Computed values

crystal; symmetry; system; method; remark; result
InNb3; Pm-3n, #223; +1.5% uniaxial strain parallel to [110]; LDA; -; DOS near EF (about ±0.2 eV) 1.488 states/eV per atom
Pb2AuPt; P-3m1, #164; -; HSE; -; "DOS near EF (about ±0.2 eV) 0.389 states/eV per atom; average electron speed at the Fermi level 9.844 10⁵ m/s"
B19 WIr; Pmma; -; SCAN; -; "DOS near EF (about ±0.2 eV) 0.572 states/eV per atom; average electron speed at the Fermi level 5.660 10⁵ m/s"
TaS2; R-3m; +2.25% shear strain between [11-20] and [0001]; MS2; -; "DOS near EF (about ±0.2 eV) 0.505 states/eV per atom; average electron speed at the Fermi level 5.252 10⁵ m/s"
Pd3Rh; Pmmm, #47; -; HSE12s; doubtful; "DOS near EF (about ±0.2 eV) 0.419 states/eV per atom; largest local spin magnetic moment μ_spin 1.743 μ_B"
Ti2VSi2C5; P3m1, #156; -; revTPSS; -; "DOS near EF (about ±0.2 eV) 0.466 states/eV per atom; spin polarization near EF 24.43 %; largest local spin magnetic moment μ_spin 0.391 μ_B"
SnNbSe4; -; two-dimensional structure, under an in-plane biaxial strain of +1%; WC; -; DOS near EF (about ±0.2 eV) 0.505 states/eV per atom
Zr2Ta3CN4; P3m1, #156; -; GGA-PBEsol; -; DOS near EF (about ±0.2 eV) 0.514 states/eV per atom